{"formula": "CoLa2Si", "sg": "R3m, No. 160", "xc": "AM05", "remark": "doubtful: it includes the strain energy of another functional's geometry", "formation energy [eV/atom]": -0.49}
{"formula": "ordered Sc0.5Al0.5N", "sg": "R-3m, No. 166", "case": "at p = 5 GPa", "xc": "DFT (PBEsol)", "computed band gap [eV]": 0.65}
{"formula": "Au2MoZr3", "sg": "P4/mmm, No. 123", "case": "lattice fixed to that of Zr3MoRh2", "xc": "TPSS", "density of states within about 0.2 eV of the Fermi level [states/eV per atom]": 0.896}
{"formula": "Cd2Sr2BaO5", "sg": "C2/m, No. 12", "xc": "MACE-MPA-0+D3(BJ) (machine-learned potential)", "remark": "doubtful: the cell is unstable against strain in DFT", "shear modulus (Hill average) [GPa]": 29.12, "Young's modulus (Hill average) [GPa]": 79.22, "Poisson's ratio (Hill average)": 0.360, "longitudinal speed of sound in a polycrystal [km/s]": 4.590, "transverse speed of sound in a polycrystal [km/s]": 2.147, "elastic Debye temperature [K]": 284.2}